{"formula": "one Ca atom on substrate-free monolayer 1H-WSe₂ with a W-centred vacancy including three of its first-shell Se atoms (cut from the top face)", "case": "where it lands from above, in a periodic sheet of 77 atoms", "xc": "HSE06+rVV10 on r2SCAN+rVV10 geometries", "HOMO energy relative to the vacuum level on the atom's side [eV]": -5.21, "energy of the lowest unoccupied state referenced to the atom-side vacuum level [eV]": -4.34}
{"formula": "Zr/1H-WS₂ free-standing monolayer with a four-S vacancy cluster made of two adjacent empty columns (one Zr atom)", "case": "where it lands, in a periodic sheet of 77 atoms", "xc": "HSE06+rVV10 on r2SCAN+rVV10 geometries", "HOMO energy relative to the vacuum level on the atom's side [eV]": -5.53, "energy of the lowest unoccupied state referenced to the atom-side vacuum level [eV]": -4.15}
{"formula": "single Sr atom on freestanding 1T-HfSe₂ monolayer with one Se vacancy in the top Se layer", "case": "where it lands from above, in a periodic sheet of 47 atoms", "xc": "r2SCAN+rVV10", "remark": "the spin state depends on the k-mesh", "HOMO energy relative to the vacuum level on the atom's side [eV]": -4.12, "energy of the lowest unoccupied state referenced to the atom-side vacuum level [eV]": -4.03}
{"formula": "one Pb atom on free-standing monolayer 1H-MoS2 with two neighbouring empty S columns", "case": "where it lands, in a periodic sheet of 77 atoms", "xc": "HSE06+rVV10 on r2SCAN+rVV10 geometries", "HOMO energy relative to the vacuum level on the atom's side [eV]": -5.91, "energy of the lowest unoccupied state referenced to the atom-side vacuum level [eV]": -4.89}
{"formula": "Sr single atom + V_Te(top) + V_Te(bottom), same column, in free-standing 1H-MoTe₂ monolayer", "case": "where it lands, in a periodic sheet of 61 atoms", "xc": "r2SCAN+rVV10", "HOMO energy relative to the vacuum level on the atom's side [eV]": -4.25, "energy of the lowest unoccupied state referenced to the atom-side vacuum level [eV]": -3.44}
{"formula": "single Ga atom on suspended 1H-MoS₂ monolayer with three S-column vacancies surrounding a single ring", "case": "where it lands, in a periodic sheet of 75 atoms", "xc": "r2SCAN+rVV10", "HOMO energy relative to the vacuum level on the atom's side [eV]": -5.67, "energy of the lowest unoccupied state referenced to the atom-side vacuum level [eV]": -5.06}
{"formula": "Re adatom on free-standing 1L 1H-MoTe₂ with one V_Mo point defect", "case": "where it lands, in a periodic sheet of 62 atoms", "xc": "r2SCAN+rVV10", "HOMO energy relative to the vacuum level on the atom's side [eV]": -4.77, "energy of the lowest unoccupied state referenced to the atom-side vacuum level [eV]": -4.35}
{"formula": "Pb adatom on a free-standing 1T-HfSe₂ monolayer with a nearest-neighbour Se divacancy across the layer, one vacancy in the top and one in the bottom face", "case": "where it lands, in a periodic sheet of 46 atoms", "xc": "r2SCAN+rVV10", "remark": "the spin state depends on the k-mesh", "HOMO energy relative to the vacuum level on the atom's side [eV]": -4.81, "energy of the lowest unoccupied state referenced to the atom-side vacuum level [eV]": -4.68}
{"formula": "Zr adatom on a free-standing 1T-PtSe₂ monolayer with a nearest-neighbour Se divacancy across the layer, one vacancy in the top and one in the bottom face", "case": "where it lands, in a periodic sheet of 46 atoms", "xc": "r2SCAN+rVV10", "HOMO energy relative to the vacuum level on the atom's side [eV]": -5.31, "energy of the lowest unoccupied state referenced to the atom-side vacuum level [eV]": -4.32}
{"formula": "Mg adatom on a free-standing 1T-HfSe₂ monolayer with a nearest-neighbour Se divacancy across the layer, one vacancy in the top and one in the bottom face", "case": "where it lands, in a periodic sheet of 46 atoms", "xc": "HSE06+rVV10 on r2SCAN+rVV10 geometries", "remark": "the spin state depends on the k-mesh", "HOMO energy relative to the vacuum level on the atom's side [eV]": -4.67, "energy of the lowest unoccupied state referenced to the atom-side vacuum level [eV]": -4.35}